At the r2SCAN+rVV10 level, a chemically disordered alloy of Mo(S1−xTex)2 (x = 0.1165) (P63/mmc, #194) shows a mean nearest neighbour distances (Mo–S) of 2.41 Å and a mean nearest neighbour distances (Mo–Te) of 2.70 Å.

At the r²SCAN level, a random alloy of ScGdO3 (Ia-3) shows a mean nearest neighbour distances (Sc–O) of 2.16 Å and a mean nearest neighbour distances (Gd–O) of 2.30 Å.

At the r²SCAN level, a chemically disordered alloy of GaxSc1−xTaO4 (x = 0.5) (P2/c, #13) shows a mean nearest neighbour distances (Ga–O) of 2.01 Å and a mean nearest neighbour distances (Sc–O) of 2.10 Å.

At the r2SCAN+rVV10 level, a chemically disordered alloy of CdSe1−xSx (x = 0.886) (F-43m, #216) shows a mean nearest neighbour distances (Cd–Se) of 2.63 Å and a mean nearest neighbour distances (Cd–S) of 2.54 Å.

According to r2SCAN+U, a chemically disordered alloy of LaVxSc1−xO3 (x = 0.375) (Pnma, #62) has a mean nearest neighbour distances (V–O) of 2.04 Å and a mean nearest neighbour distances (Sc–O) of 2.09 Å.

At the r2SCAN+rVV10 level, a random alloy of Pt0.857Ti0.143Se2 (P-3m1) shows a mean nearest neighbour distances (Pt–Se) of 2.51 Å and a mean nearest neighbour distances (Ti–Se) of 2.58 Å.

At the r²SCAN level, a chemically disordered alloy of ZrGexSi1−xO4 (x = 0.9) (I41/a, #88) shows a mean nearest neighbour distances (Ge–O) of 1.77 Å and a mean nearest neighbour distances (Si–O) of 1.66 Å.

According to r²SCAN, a chemically disordered alloy of MnPt1−xIrx (x = 0.25) (P4/mmm, #123) has a mean nearest neighbour distances (Mn–Pt) of 2.71 Å, a mean nearest neighbour distances (Mn–Ir) of 2.69 Å, a mean nearest neighbour distances (Pt–Pt) of 2.81 Å, a mean nearest neighbour distances (Pt–Ir) of 2.80 Å and a mean nearest neighbour distances (Ir–Ir) of 2.77 Å.

According to r²SCAN, a random alloy of Ru0.25Ti0.75O2 (P42/mnm) has a mean nearest neighbour distances (Ru–O) of 1.98 Å and a mean nearest neighbour distances (Ti–O) of 1.96 Å.

At the r²SCAN level, a chemically disordered alloy of (ScxIn1−x)2Si2O7 (x = 0.1) (C2/m, #12) shows a mean nearest neighbour distances (Sc–O) of 2.13 Å and a mean nearest neighbour distances (In–O) of 2.18 Å.

At the r2SCAN+rVV10 level, a chemically disordered alloy of PtxTi1−xSe2 (x = 0.619) (P-3m1, #164) shows a mean nearest neighbour distances (Pt–Se) of 2.52 Å and a mean nearest neighbour distances (Ti–Se) of 2.57 Å.

According to r2SCAN+rVV10, a chemically disordered alloy of MgTe1−xSex (x = 0.378) (F-43m, #216) has a mean nearest neighbour distances (Mg–Te) of 2.77 Å and a mean nearest neighbour distances (Mg–Se) of 2.60 Å.

At the r2SCAN+rVV10 level, a chemically disordered alloy of PtxPd1−xTe2 (x = 0.5) (P-3m1, #164) shows a mean nearest neighbour distances (Pt–Te) of 2.70 Å and a mean nearest neighbour distances (Pd–Te) of 2.71 Å.

At the r2SCAN+rVV10 level, a chemically disordered alloy of AgIn(Se1−xSx)2 (x = 0.625) (I-42d, #122) shows a mean nearest neighbour distances (Ag–Se) of 2.66 Å, a mean nearest neighbour distances (Ag–S) of 2.53 Å, a mean nearest neighbour distances (In–Se) of 2.58 Å and a mean nearest neighbour distances (In–S) of 2.48 Å.

According to r²SCAN, a chemically disordered alloy of Ni21Sn2P1.333B4.667 (Fm-3m, #225) has a mean nearest neighbour distances (Ni–P) of 2.18 Å and a mean nearest neighbour distances (Ni–B) of 2.08 Å.

According to r²SCAN, a random alloy of Mn0.5Sc0.5Ni (Pm-3m) has a mean nearest neighbour distances (Mn–Ni) of 2.59 Å and a mean nearest neighbour distances (Sc–Ni) of 2.66 Å.